homogeneous gas reaction Ga(CH3)3 + CF3 → Ga(CH2)(CH3)2 + CHF3 (abstraction route); ωB97M-V//ωB97X-D3(BJ); Eckart tunneling correction factor for the highest transition state at 100 °C 5.9; Eckart tunneling correction factor for the highest transition state at 200 °C 3; Eckart tunneling correction factor for the highest transition state at 300 °C 2.1; Eckart tunneling correction factor for the highest transition state at 400 °C 1.7